DFT results

formula & symmetry & lab value & theory & remark & formation energy from the elements [eV per atom] \\
\hline
CsK3In6 & I4mm & - & DFT-LDA & doubtful: it includes the strain energy of another functional's geometry & -0.2 \\
Cd2Zn2TeS3 & Cm & - & PET-MAD-S 1.6+D3(BJ) (machine-learned potential) & - & -0.8 \\
orthorhombic MoWRu4Ni4 & Amm2 & - & MACE-MPA-0 (machine-learned potential) & - & 0.1 \\
HfTaSnSe6 & Cm & - & HSE06+D3(BJ) & doubtful: it includes the strain energy of another functional's geometry & -0.9 \\
HfZr3Ti2Ni2 & I4mm & - & GGA-PBEsol & - & -0.2 \\
monoclinic MgMnF4 & C2/c & - & HSE06 hybrid DFT & - & -3.3 \\
rhombohedral Pd2AuSi4 & R-3m & - & DFT-LDA & doubtful: it includes the strain energy of another functional's geometry & -0.3 \\
monoclinic Fe5Co2Ni5 & C2/m & - & GGA-PBEsol & - & 0.0 \\
orthorhombic Ta4SeS & Imma & - & mBEEF & doubtful: it includes the strain energy of another functional's geometry & -0.5 \\
monoclinic Ru6Pt & C2/m & - & vdW-DF3-opt2 & doubtful: it includes the strain energy of another functional's geometry & 0.1 \\
trigonal Pd2NiTe6 & P-31m & - & GGA-PBEsol & - & -0.3 \\
monoclinic YAgSSe & P21 & - & GGA-PBEsol & - & -1.3 \\
LaPtI & P-3m1 & - & PET-MAD-S 1.6+D3(BJ) (machine-learned potential) & doubtful: it relaxed to a cell whose proportions differ from the given one's by over 8% & -1.6 \\
orthorhombic Ga3N2P & Cmc21 & - & HSE06 hybrid DFT & - & -0.4 \\
Al4SnSiTe2 & I-4 & - & r2SCAN meta-GGA & - & -0.2 \\
cubic Rb2ReBr6 & Fm-3m & - & revTPSS & not the ground state; doubtful: it includes the strain energy of another functional's geometry & -1.1 \\
orthorhombic NbW3Mo8 & Cmmm & - & MACE-MPA-0 (machine-learned potential) & - & 0.0 \\
monoclinic W2Mo3Se10 & Cm & - & rVV10 & - & -0.5 \\
ZnHfN2 & P3m1 & - & vdW-DF2 & doubtful: it includes the strain energy of another functional's geometry & -1.2 \\
hexagonal TaW2 & P63/mmc & - & GGA-PBEsol & - & 0.1 \\
rhombohedral Ag3PO4 & R3c & Ag3PO4 (cubic, P-43n): formation enthalpy -990 kJ/mol (298 K) & DFT-LDA & doubtful: it includes the strain energy of another functional's geometry & -1.2 \\
Ag2HgSI2 & Cmc21 & - & PET-OMAD-S (machine-learned potential) & - & -0.3 \\
monoclinic LaInZnTe2Se & Pm & - & AM05 & doubtful: it includes the strain energy of another functional's geometry & -0.8 \\
tetragonal Mg3Hg2Se5 & I-4m2 & - & HSE06 hybrid DFT & - & -1.0 \\
monoclinic PtNi6Zn2 & C2/m & - & GGA-PBEsol & - & -0.1 \\
IrCo10Ni3 & P3m1 & - & SOGGA & doubtful: it includes the strain energy of another functional's geometry & 0.0 \\
IrNi2CuAl4 & Pmm2 & - & HSE06 hybrid DFT & - & -0.7 \\
Mg2ZrTiO6 & P21/c & - & GGA-PBEsol & - & -3.0 \\
tetragonal Mg2Sn5 & P4/mbm & - & r2SCAN meta-GGA & - & 0.0 \\
monoclinic NaLiZnSe2 & C2/m & - & r2SCAN meta-GGA & - & -1.1 \\
tetragonal MgPtIn4 & I4/mcm & - & r2SCAN meta-GGA & doubtful: it includes the strain energy of another functional's geometry & -0.4 \\
LaAsTe & Pnma & - & MACE-MPA-0 (machine-learned potential) & - & -1.3 \\